1. SnBi2Se2Te2 [R3m], +0.8% biaxial strain in the (0001) plane: OFR2 (remark: doubtful: the gap is so narrow that the bands may be crossed or inverted) calculated band gap 0.1 eV
2. RhCd [P2₁3, no. 198], cell parameters taken from RhSn: MS-B86bl calculated band gap 0.0 eV
3. CaAgPO₄ [I4̄, no. 82]: B1WC calculated band gap 3.9 eV
4. Ga₂Sb₂TeS₃Se₂ [P1, no. 1], cell parameters taken from Ga₂Al₂TeS₃Se₂: evGW@r2SCAN calculated band gap 0.9 eV